With DFT-HSE06, we obtain for the (110) face of Mg$_2$Sn$_2$As$_3$P (space group C2, no. 5) (terminated by a half layer of As over Mg, from the bulk band edges) an ionization potential of 4.8 eV. Calculations on the (001) face of KLaTiO$_4$ (space group P4/nmm, no. 129) (terminated by K over O, from the bulk band edges) with DFT-r2SCAN yield an ionization potential of 4.0 eV. With DFT-r2SCAN, we obtain for the (001) face of Zn$_4$O$_3$S (space group I$\bar{4}$2m, no. 121) (terminated by a half layer of Zn over OS, from the bulk band edges) an ionization potential of 5.7 eV. Calculations on the (010) face of wurtz-stannite Cu$_2$MgSiS$_4$ (terminated by 2 S over 2 Cu, from the bulk band edges) with DFT-HSE06 yield an ionization potential of 6.0 eV.